Computed values

Calculations on ZrMoWO8 (Cc) with DFT-HSE06 (remark: doubtful: it includes the strain energy of another functional's geometry) yield a formation energy referenced to the C2/c phases of ZrMo2O8 and ZrW2O8 of 0.233 meV/atom.